r2SCAN on HSE06 geometries gives Ga on Sn's site in rutile SnO2 (P42/mnm) (charge 0, spin 1/2, about C2v symmetry, nucleus: Sn with 6 O at 2.05 to 2.09 Å, 4.84 Å from the atom with the most spin, mean of 4 alike) a spin-up minus spin-down electron count in the atom's Voronoi cell of 0.000 electrons.